Calculated properties

With PET-OMAD-S (machine-learned potential), we obtain for the (11-20) surface of Zn2AsBr in R3m (6.1 Å film) an E_surf of 0.25 J m⁻².